Formula  Symmetry  Theory  Result
HoP3Zn3  P6_3/mmc, No. 194  DFT (r2SCAN)  m_h (∥ ab) 0.36 m0; m_h* (∥ c) 0.76 m0
Rb4BrClF2  Imma  r²SCAN+rVV10  m_h* (∥ a) 1.2 m0
NbSeS  R3m  r²SCAN+rVV10  m_h (∥ ab) 2.2 m0; m_h* (∥ c) 16 m0
F3Ga2O9P3  P6_3/m, No. 176  DFT (r2SCAN)  m_h (∥ ab) 46 m0; m_h* (∥ c) 13 m0
AcCsO3Pd  C2/m, No. 12  DFT (r2SCAN)  m_h* (∥ b) 1.3 m0; m_h* (∥ c) 4.6 m0
C6H10N4O4  P-1, No. 2  r²SCAN+rVV10  hole effective mass m_h* at 9° to the [01−1] axis 42 m0
BrCeGa  P-3m1, No. 164  r²SCAN+rVV10  m_h (∥ ab) 2.6 m0; m_h* (∥ c) 4.3 m0
Cs3RbTl2Br6  C2/m  r²SCAN+rVV10  hole effective mass m_h* at 12° to the [10−1] axis 2.6 m0; m_h* (∥ b) 5.2 m0; hole effective mass m_h* at 12° to the [101] axis 8.9 m0
Cd2MgTe3  Cc, No. 9  r²SCAN+rVV10  hole effective mass m_h* at 3° to the [101] axis 0.66 m0; hole effective mass m_h* at 3° to the [10−1] axis 0.70 m0; m_h* (∥ b) 0.75 m0
ClF6HK2  P-1, No. 2  DFT (r2SCAN)  effective hole mass along a direction 20° from the a axis 6.8 m0; [111] hole mass 11 m0; effective hole mass along a direction 22 degrees from the crystallographic b axis 15 m0
AtBaFeO6  P312, No. 149  r²SCAN+U  m_h (∥ ab) 8.5 m0; m_h* (∥ c) 18 m0
BiFrKNa  P-3m1, No. 164  r²SCAN+rVV10  m_h (∥ ab) 2.0 m0; m_h* (∥ c) 4.5 m0
CrMg2N4Sr  Pmn2_1, No. 31  DFT (r2SCAN)  m_h* (∥ c) 1.3 m0; m_h* (∥ b) 3.1 m0; m_h* (∥ a) 3.2 m0
SrIr4In2Ge4  I-42m  DFT (r2SCAN)  m_h (∥ ab) 0.43 m0; m_h* (∥ c) 0.21 m0
CaS4SiSn  P2_1/m, No. 11  r²SCAN+rVV10  m_h* (∥ b) 0.59 m0; m_h* (10° from c*) 0.70 m0; effective hole mass along a direction 10° from the a axis 0.91 m0
NbNi5O24P6  R3, No. 146  r²SCAN+U  m_h (∥ ab) 31 m0
BaHfN2  P4/nmm, No. 129  DFT (r2SCAN)  m_h (∥ ab) 0.61 m0; m_h* (∥ c) 3.6 m0
Rb2B10O14(OH)4·H2O  P-1  DFT (r2SCAN)  hole effective mass m_h* at 19° to the [110] axis 8.6 m0; hole effective mass m_h* at 15° to the [1−10] axis 14 m0; m_h* (18° from c*) 23 m0
AsBr6K3  P2_1/c, No. 14  r²SCAN+rVV10  m_h* (8° from c*) 4.2 m0; effective hole mass along a direction 8° from the a axis 5.9 m0; m_h* (∥ b) 7.7 m0
Br2I2Np  P2/m, No. 10  r²SCAN+rVV10  m_h* (∥ b) 0.68 m0; hole effective mass m_h* at 14° to the [10−1] axis 3.6 m0; hole effective mass m_h* at 16° to the [101] axis 20 m0
paraelectric barium monoaluminate  -  DFT (r2SCAN)  m_h (∥ ab) 19 m0; m_h* (∥ c) 1.5 m0
HfSe3Sn  Pnma, No. 62  r²SCAN+rVV10  m_h* (∥ a) 0.38 m0; m_h* (∥ b) 0.67 m0; m_h* (∥ c) 1.6 m0
MnO8P2Yb  P-1, No. 2  r²SCAN+U  hole effective mass m_h* at 10° to the [011] axis 2.8 m0; hole effective mass at 17° from the a* axis 6.8 m0; hole effective mass m_h* at 17° to the [11−1] axis 16 m0
Cl3Cs2K  P-3m1, No. 164  r²SCAN+rVV10  m_h (∥ ab) 8.0 m0; m_h* (∥ c) 5.2 m0